DFT results

We ran HISS+SOC on Ge4SnC3 (No. 156) and found that its density of states within about 0.2 eV of the Fermi level is 0.108 states/eV per atom. We ran PBEsol on V4NiPd (Cmmm) (+3% biaxial strain in the (001) plane) and found that its density of states within about 0.2 eV of the Fermi level is 1.114 states/eV per atom, its energy relative to the unstrained cell is 11.34 meV/atom and its mean in-plane stress, positive in tension is 4.974 GPa. We ran OFR2 on BaAu3Si (No. 107) and found that its density of states within about 0.2 eV of the Fermi level is 0.414 states/eV per atom. We ran PBEsol on Ba2HfTaO6 (No. 225) and found that its density of states within about 0.2 eV of the Fermi level is 0.193 states/eV per atom, its shear modulus (Hill average) is 96.57 GPa, its Young's modulus (Hill average) is 246.8 GPa, its elastic constant C11 is 366.2 GPa, its elastic constant C12 is 94.37 GPa and its elastic constant C44 is 76.62 GPa. When Ti3S2Se3Te (No. 156) (+5.4% shear strain between [11-20] and [1-100]) is calculated with MS-PBEl, the density of states within about 0.2 eV of the Fermi level is 0.294 states/eV per atom. We ran r2SCAN+D3(BJ) on HfTiTe4 (No. 10) (at 3 GPa) and found that its density of states within about 0.2 eV of the Fermi level is 0.324 states/eV per atom. We ran PBEsol on WAl (P4/mmm) and found that its density of states within about 0.2 eV of the Fermi level is 0.551 states/eV per atom and its mean Fermi velocity is 7.677 10⁵ m/s. When Mo5W3 (No. 123) (on the lattice of Ta5W3) is calculated with HSE12, the density of states within about 0.2 eV of the Fermi level is 0.381 states/eV per atom.